First-principles data

| Formula | Symmetry | Case | Method | Surface energy [J/m2] |
|---|---|---|---|---|
| (10-11) Ca₄S₃ surface | R-3m, #166 | thickness t = 10.2 Å | PET-OMat-S (machine-learned potential) | 0.81 |
| (1 0 0) LaMgNO surface | Pca2₁, #29 | thickness t = 11.4 Å | SevenNet-l3i5 (machine-learned potential) | 0.81 |